Calculations on BaGd2CoO5 [Immm] with PBE yield a maximum atomic magnetic moment μ_max of 6.79 μ_B, a spontaneous magnetization of 0.00 T, an absolute DOS spin polarization at E_F of 0.0 % and an E(lowest non-FM order) − E(FM) of -11 meV per magnetic atom.
With r2SCAN linear response, we obtain for ReSiO4 [I4_1md] (transition: Néel) a T_N^MFA (linear response) of 608 K, a Weiss constant θ from linear-response J_ij of -668 K, a magnon bandwidth from linear-response theory of 123 meV and a magnon velocity from linear response of 41.0 km s⁻¹.
With r2SCAN+rVV10, we obtain for K2PdBr4 (potassium tetrabromopalladate) [P4/mmm] a mass per unit volume of 3.68 g cm⁻³, a formation energy with respect to competing phases of -18 meV per atom and a cohesive energy of 3.07 eV/atom. When it is measured, the density is 3.559 g/cm³.
Calculations on ordered Hg1.5Cd3.5S4Cl2 [Cm] with r2SCAN+rVV10 yield a mass per unit volume of 5.10 g cm⁻³, a formation energy with respect to competing phases of 71 meV per atom and a cohesive energy of 2.62 eV/atom.
With r2SCAN, we obtain for KPtAs [P2_1/c] (spin-paired calculation) a formation energy from the elements of -0.6 eV/atom.
With r2SCAN, we obtain for NbSeBr [R3m] (remark: the magnetic order is undecided) a total magnetic moment per atom of 0.2 Bohr magnetons per atom.
Calculations on MgMnIrO6 [P312] with r2SCAN yield a calculated energy band gap of 0.6 eV.
With PBEsol+DMFT at 600 K with a fixed double counting, we obtain for FeNbI6 [P-31m] (double counting: fixed, kelvin: 600) a magnetic-ion character at the poorer band edge in DMFT, set to 0 if gapless or if a wide band determines the gap of 0.0 %.
Calculations on CsCo2S2 [I4/mmm] with r2SCAN+rVV10 yield an average volume per atom of 20 Å3/atom.
With PBE, we obtain for BeCN2 [Pna21] a mass per unit volume of 3.27 g cm⁻³ and a cohesive energy of 5.90 eV/atom.
With r2SCAN, we obtain for Na2S [P21/m] a total magnetic moment per atom of 0.0 Bohr magnetons per atom.
With r2SCAN, we obtain for AuVS2 [R3m] a formation energy from the elements of -0.8 eV/atom.